Simulation summary

Calculations on monoclinic Nb<sub>2</sub>W<sub>8</sub>Mo [C2/m, No. 12] with TM yield a density of states within about 0.4 eV of the Fermi level of 0.414 states/eV per atom.